DFT results

At the optB88-vdW//r2SCAN+rVV10 level, trimethoxy(phenyl)silane adsorbed on amorphous SiO₂ with 4.1 OH/nm² (1.45 nm² cell) (remark: not checked against measurements; one patch of a glass that a learned potential made; the slab has a lower form) shows a molecular adsorption energy, E(surface + molecule) − E(surface) − E(molecule) of -1.76 eV.

At the optB88-vdW//r2SCAN+rVV10 level, Mo(CO)6 adsorbed on a full inhibitor layer of benzenethiol (bound by PhSH + NH2* → C6H5S* + NH3; 3.4 per nm²), less one molecule per cell, on amorphous Si₃N₄ surface with 4.3 NH₂ nm⁻² and 4.3 NH nm⁻² (1.16 nm² cell) (remark: not checked against measurements; one patch of a glass that a learned potential made; the slab has a lower form) shows a molecular adsorption energy, E(surface + molecule) − E(surface) − E(molecule) of -0.67 eV.